Y₃CuAu₂Cd₂In (space group Amm2) was studied in DFT (r2SCAN), where its mean atomic volume equals 22 Å3/atom. C₁₆H₁₁ClO₂ (space group P-1) was studied in r2SCAN+rVV10, where its hull distance equals 205 meV/atom, its cohesive energy E_c equals 5.33 eV/atom and its calculated density equals 1.54 g/cm³. Within r2SCAN+U, NaMnNpBr₆ (space group P-31c) is found to have a ⟨V_Bader⟩(Na) of 10.4 Å^3, a ⟨V_Bader⟩(Mn) of 12.4 Å^3, a ⟨V_Bader⟩(Np) of 22.4 Å^3 and a ⟨V_Bader⟩(Br) of 40.3 Å^3. Within r2SCAN+rVV10, BaPaAs₂ (space group R-3m) is found to have a saturation magnetization of 0.083 T and a spin polarization at E_F of 73 %. Er₃Pt₂Ga₉ (space group Immm) was studied in DFT (r2SCAN), where its mean imaginary part of the interband dielectric function from 800 to 2500 nm equals 30. Within DFT (r2SCAN), HfPd₂Au₆ (space group C2/m) is found to have a Hf 5d partial density of states at the Fermi level per eV per Hf atom of 0.66, a Pd 4d partial density of states at the Fermi level per eV per Pd atom of 0.19 and an Au 5d partial density of states at the Fermi level per eV per Au atom of 0.082. Ba₂Al₂Sn₅ (space group P4/mmm) was studied in DFT (r2SCAN), where its resistivity–mean free path product along the worst axis equals 25.3 ×10⁻¹⁶ Ω m². LaMg₈ (space group I4/mmm) was studied in DFT (r2SCAN), where its unscreened Drude plasma frequency ħω_p equals 4.07 eV, its lowest bare plasma energy over all polarisations equals 3.47 eV, its lowest plasmon energy equals 10.84 eV, its plasmonic figure of merit −ε′/ε″ at 633 nm equals 0.94, its solar-weighted absorptance of an optically thick sample equals 25 % and its VLT (10 nm film) equals 21 %. Within r2SCAN+U shifted to the HSE06 gap, MnIn₂VCl₆ (space group P-1) is found to have a long-wavelength limit of the optical refractive index n_∞ of 2.01, a clamped-ion dielectric permittivity ε(∞) of 4.06, a refractive index at a wavelength of 589 nm of 2.08, a long-wavelength birefringence of 0.010, a refractive-index anisotropy at 589 nm of 0.008 and an Abbe number V_d of 21. Within r2SCAN+U, BaFe2AmO5 (space group P4/mmm) is found to have a mean atomic volume of 13 Å3/atom. Ba₂AgAs (space group Fm-3m) was studied in r2SCAN+rVV10, where its m_e* equals 0.16 mₑ. Within r2SCAN+U, ZnMnO₂ (space group I-42d) is found to have a magnetization M of 0.0 μ_B/atom.